Computed values

Compound & Space group & Case & Theory & Remark & Result \\
\hline
YMgCu4 & F-43m & - & DFT-r2SCAN & - & density ρ 6.62 g/cm^3; energy relative to competing phases -33 meV atom⁻¹; cohesive energy per atom 3.79 eV/atom; Fermi-level density of states 0.39 per eV per atom \\
CaAuC4 & Pmma & - & r2SCAN, for its lowest face & - & γ_s 0.21 J/m²; work function Φ 3.06 eV \\
PdF2 & Pa-3 & - & r2SCAN0 & - & net magnetic moment μ 0.00 μ_B/atom \\
BeCo2Al6O12 & P-3m1 & - & r2SCAN+U & - & maximum on-site magnetic moment 2.59 μ_B; J_s 0.00 T; energy of the lowest non-ferromagnetic order relative to the ferromagnetic state -6 meV per magnetic atom \\
Ca8AuTa15O48(-1 1 1) surface & P1 & - & DFT-r2SCAN & may be polar & surface energy σ 1.14 J/m² \\
dipotassium dimolybdate & P-1 & - & DFT-PBEsol & - & rigidity modulus 13 GPa; tensile modulus 33 GPa \\
Li7GaNb8O16(0001) surface & P-3m1 & - & DFT-r2SCAN & - & surface energy σ 0.32 J/m² \\
Lu6Y6Ni2CuGa3Ge6 & Pm & (101) surface & RPBE & on the second side of (101), next to Ga and Lu & final-state energy E_FS for N2 dissociation (adjacent fragments, RPBE) -3.56 eV \\
Bi2Se3 & P21/m & - & r2SCAN+rVV10 & - & area-weighted mean surface energy from the Wulff construction 0.34 J/m²; area fraction of the dominant facet family in the Wulff shape 33 %; flatness of the equilibrium crystal habit 1.53; crystal elongation from the Wulff construction 1.15; ECS sphericity 0.89; formation energy of a 5-nanometer particle -0.338 eV/atom \\
Pd5In2Al & Pbam & - & DFT-r2SCAN & - & calculated energy band gap 0.00 eV \\
KGdCu2O4 & P4/mmm & - & r2SCAN+U+rVV10 & - & B_0 102 GPa \\
Cs3Pd2(02-21) surface & R-3 & - & DFT-r2SCAN & may be polar & surface energy σ 0.14 J/m² \\
Zr6ZnN & P-1 & neutral N vacancy, N-rich & DFT-r2SCAN & - & energy of formation 3.97 eV \\
TiW2B4 & Immm & - & DFT-r2SCAN & - & density ρ 11.42 g/cm^3; energy relative to competing phases 7 meV atom⁻¹; cohesive energy per atom 7.16 eV/atom; Fermi-level density of states 0.30 per eV per atom \\
SiB12C2 & Cm & - & DFT-r2SCAN & - & atomic volume 8.0 Å³ per atom \\
Y2Co9Si & Immm & - & DFT-r2SCAN & - & density ρ 7.38 g/cm^3; energy relative to competing phases 49 meV atom⁻¹; cohesive energy per atom 4.80 eV/atom; Fermi-level density of states 0.97 per eV per atom \\